First-principles data

a-InGaZnO4 obtained at a quenching rate of 270 K ps⁻¹, O atom (bonded to 1 In, 1 Ga and 1 Zn at 1.85 to 2.08 Å), defect-free, quenched sample 3 by DFT-r2SCAN (remark: such values missed their lab check; a learned potential made the glass) → C_Q(¹⁷O) 4.36 MHz, quadrupolar asymmetry parameter ηQ 0.46